When 3R-WS<sub>2</sub> is calculated with vdW-DF3-opt2, the sliding energy barrier is 1.98 meV Å⁻².
We ran r²SCAN+rVV10 on In<sub>10</sub>Ga<sub>4</sub>Se<sub>21</sub> (space group P31c, #159) and found that its sliding energy barrier is 0.83 meV Å⁻².
When Al<sub>2</sub>Te<sub>5</sub> (space group C2/c, #15) is calculated with r²SCAN+rVV10, the sliding energy barrier is 1.15 meV Å⁻² and the interlayer sliding barrier (at the harder gap if there are two) is 1.15 meV Å⁻².
We ran r²SCAN+D4 on Ge<sub>2</sub>Si<sub>5</sub>H<sub>2</sub> (space group Aem2, #39) and found that its sliding energy barrier is 1.11 meV Å⁻² and its interlayer sliding barrier (at the harder gap if there are two) is 1.11 meV Å⁻².